First-principles data

Sc3C2 [No. 166]; GGA-PBEsol; density of states within about 0.2 eV of the Fermi energy 0.356 states/eV per atom
PrSCl [P4/nmm]; GGA-PBEsol; mean atomic volume 21.6 Å³ per atom
TaMoRh8 [Cmmm], +2% biaxial strain in the (001) plane; r2SCAN meta-GGA; density of states within about 0.2 eV of the Fermi energy 1.071 states/eV per atom; E_strain 11.98 meV/atom; average of the two in-plane principal stresses (tension taken as positive) 6.468 GPa
Na4SnPb3Br12 [I4/m]; HSE06 hybrid DFT; calculated lowest direct bandgap 2.303 eV
Ni5Co2Sn [No. 139], external pressure of 2.5 GPa; PBEsol+DMFT; calculated bandgap 0.00 eV
Y2TaP3O [No. 71]; r2SCAN meta-GGA; mass per unit volume 5.605 g/cm^3; average nearest-neighbor distance 2.405 Å; cell length a 3.899 Å; length of lattice vector b 4.748 Å; lattice constant c 14.97 Å; average distance from the P site to its 2 nearest neighbors 2.552 Å
HfZrIr2Co2In2 [P-4m2], -1.6% biaxial strain in the (001) plane; v2-sregTM; density of states within about 0.2 eV of the Fermi energy 0.313 states/eV per atom; spin polarization P close to the Fermi level 88.55 %; largest local spin magnetic moment μ_spin 1.163 Bohr magnetons
AuCu4 [No. 139]; r2SCAN meta-GGA; B_0 158 GPa